Calculated properties

(CH3)3CNH2(ads) → CH3C(CH2)(CH3)NH2(ads) + H(ads) on Ir(111) at a PF3 precoverage of 2.9 nm⁻² (surface cell area 1.03 nm²) was studied in harmonic transition-state theory on optB88-vdW//rev-vdW-DF2 (remark: the same calculation in rev-vdW-DF2 missed its lab check on clean surfaces' barriers; may be too fast, as any rise to the separated fragments isn't counted), where its log10 of the forward rate coefficient in s⁻¹ at 200 °C equals 3.0, its log10 of the forward rate coefficient in s⁻¹ at 300 °C equals 4.6 and its log10 of the forward rate coefficient in s⁻¹ at 400 °C equals 5.7. the reaction Rh(CH2CHCHCH2)(Cp)* → Rh(CH2CHCCH2)(Cp)* + H* on Rh(111) precovered with 7.6 CO per nm² (surface cell area 1.57 nm²) was studied in harmonic transition-state theory on r2SCAN+rVV10//rev-vdW-DF2 (remark: the same calculation in rev-vdW-DF2 missed its lab check on clean surfaces' barriers; an adsorbate's ring lies on the surface, and has nearly left its metal; the slab's lower magnetic state isn't used; may be too fast, as any rise to the separated fragments isn't counted), where its log10 of the forward rate coefficient in s⁻¹ at 200 °C equals 1.3, its log10 of the forward rate coefficient in s⁻¹ at 300 °C equals 3.3 and its log10 of the forward rate coefficient in s⁻¹ at 400 °C equals 4.8. Within harmonic transition-state theory on rev-vdW-DF2, the reaction Mo(N(CH3)2)4* → Mo(CH3NCH2)(N(CH3)2)3* + H* on Mo(321) precovered with 6.6 CO per nm² (1.67 nm² cell) (remark: this method missed its lab check on clean surfaces' barriers; the layer rearranges into a higher form than its reference, and a lower one may exist; may be too fast, as any rise to the separated fragments isn't counted) is found to have a log10 of the forward rate coefficient in s⁻¹ at 200 °C of 9.0, a log10 of the forward rate coefficient in s⁻¹ at 300 °C of 9.7 and a log10 of the forward rate coefficient in s⁻¹ at 400 °C of 10.2. the decomposition of chemisorbed or physisorbed AlClF2 to surface-bound AlClF and F on Al/Ru-terminated RuAl(110) was studied in harmonic transition-state theory on rev-vdW-DF2 (remark: this method missed its lab check on barriers), where its log10 of the forward rate coefficient in s⁻¹ at 200 °C equals 7.8, its log10 of the forward rate coefficient in s⁻¹ at 300 °C equals 8.8, its log10 of the forward rate coefficient in s⁻¹ at 400 °C equals 9.5, its log10 of the reverse rate coefficient in s⁻¹ per surface site at 300 °C, for unit coverages of the reacting species equals 12.7 and its common logarithm of the reaction probability per molecule striking the surface from the gas at 300 °C equals 0.0. the reaction Ni(tmeda)* → Ni(CH3N(CH2)CH2CH2N(CH3)CH3)* + H* on Al-terminated NiAl(100) (tmeda: tetramethylethylenediamine) was studied in harmonic transition-state theory on rev-vdW-DF2 (remark: this method missed its lab check on barriers; the barrier may be too low, as DFT didn't follow the whole path), where its log10 of the forward rate coefficient in s⁻¹ at 200 °C equals 2.0, its log10 of the forward rate coefficient in s⁻¹ at 300 °C equals 3.9, its log10 of the forward rate coefficient in s⁻¹ at 400 °C equals 5.3 and its log10 of the reverse rate coefficient in s⁻¹ per surface site at 300 °C, for unit coverages of the reacting species equals -3.7. the reaction WO2Cl2* + H* → WO2Cl* + HCl* on Si-terminated tetragonal WSi2(112) precovered with 7.2 H per nm² (1.24 nm² cell) was studied in harmonic transition-state theory on optB88-vdW//rev-vdW-DF2 (remark: the same calculation in rev-vdW-DF2 missed its lab check on clean surfaces' barriers; the layer rearranges into a higher form than its reference, and a lower one may exist; may be too fast, as any rise to the separated fragments isn't counted), where its log10 of the forward rate coefficient in s⁻¹ per surface site at 200 °C, for unit coverages of the reactants equals -4.2, its log10 of the forward rate coefficient in s⁻¹ per surface site at 300 °C, for unit coverages of the reactants equals -1.0 and its log10 of the forward rate coefficient in s⁻¹ per surface site at 400 °C, for unit coverages of the reactants equals 1.2. Within harmonic transition-state theory on RPBE//rev-vdW-DF2, the decomposition of chemisorbed or physisorbed SiCl2I2 to surface-bound SiClI2 and Cl on Co/Si-terminated CoSi2(110) is found to have a log10 of the forward rate coefficient in s⁻¹ at 200 °C of 5.5, a log10 of the forward rate coefficient in s⁻¹ at 300 °C of 6.9, a log10 of the forward rate coefficient in s⁻¹ at 400 °C of 7.9, a log10 of the reverse rate coefficient in s⁻¹ per surface site at 300 °C, for unit coverages of the reacting species of -0.3 and a common logarithm of the reaction probability per molecule striking the surface from the gas at 300 °C of -11.5. Within harmonic transition-state theory on RPBE//rev-vdW-DF2, the elementary step cyclo[CH2CH2CHCHCH2CHCHCH]* → cyclo[CH2CH2CHCHCHCHCHCH]* + H* on η2-phase CuAl(001) with mixed Al/Cu termination (lattice setting b < c < a) is found to have a log10 of the forward rate coefficient in s⁻¹ at 200 °C of 5.3, a log10 of the forward rate coefficient in s⁻¹ at 300 °C of 6.7, a log10 of the forward rate coefficient in s⁻¹ at 400 °C of 7.8 and a log10 of the reverse rate coefficient in s⁻¹ per surface site at 300 °C, for unit coverages of the reacting species of 3.7. the reaction HCOOH* → COOH* + H* on Ru(10-15) precovered with 2.2 tmm per nm² (1.35 nm² cell, tmm: trimethylenemethane) was studied in harmonic transition-state theory on optB88-vdW//rev-vdW-DF2 (remark: the same calculation in rev-vdW-DF2 missed its lab check on clean surfaces' barriers; the layer rearranges into a lower form than its reference; an adsorbed state may be short-lived; the layer has a lower arrangement that the search missed; the barrier may be too high, as the path starts above the reactants' lowest state; counts from the reactant's rearranged layer; the top may be too high, as its layer is in a higher form than the reactant's; the search may have missed a lower arrangement of the layer), where its log10 of the forward rate coefficient in s⁻¹ at 200 °C equals 7.4, its log10 of the forward rate coefficient in s⁻¹ at 300 °C equals 8.4 and its log10 of the forward rate coefficient in s⁻¹ at 400 °C equals 9.1. Al(CH3)3Cl* → Al(CH3)3* + Cl* on D0₂₃-ZrAl3(110), Al-terminated was studied in harmonic transition-state theory on optB88-vdW//rev-vdW-DF2 (remark: the same calculation in rev-vdW-DF2 missed its lab check on barriers), where its log10 of the forward rate coefficient in s⁻¹ at 200 °C equals 8.3, its log10 of the forward rate coefficient in s⁻¹ at 300 °C equals 9.3, its log10 of the forward rate coefficient in s⁻¹ at 400 °C equals 10.0 and its log10 of the reverse rate coefficient in s⁻¹ per surface site at 300 °C, for unit coverages of the reacting species equals 5.7. Within harmonic transition-state theory on rev-vdW-DF2, the reaction AlH2* + CuI* → AlH2I* + Cu* on Al/Cu-terminated θ-CuAl2(101) (remark: this method missed its lab check on barriers) is found to have a log10 of the forward rate coefficient in s⁻¹ per surface site at 200 °C, for unit coverages of the reactants of 9.5, a log10 of the forward rate coefficient in s⁻¹ per surface site at 300 °C, for unit coverages of the reactants of 10.0, a log10 of the forward rate coefficient in s⁻¹ per surface site at 400 °C, for unit coverages of the reactants of 10.3 and a log10 of the reverse rate coefficient in s⁻¹ per surface site at 300 °C, for unit coverages of the reacting species of 11.2. SiFCH3(ads) → SiCH3(ads) + F(ads) on the Pt(111) surface was studied in harmonic transition-state theory on optB88-vdW//rev-vdW-DF2 (remark: the same calculation in rev-vdW-DF2 missed its lab check on barriers), where its log10 of the forward rate coefficient in s⁻¹ at 200 °C equals -3.7, its log10 of the forward rate coefficient in s⁻¹ at 300 °C equals -0.7, its log10 of the forward rate coefficient in s⁻¹ at 400 °C equals 1.5 and its log10 of the reverse rate coefficient in s⁻¹ per surface site at 300 °C, for unit coverages of the reacting species equals 13.1.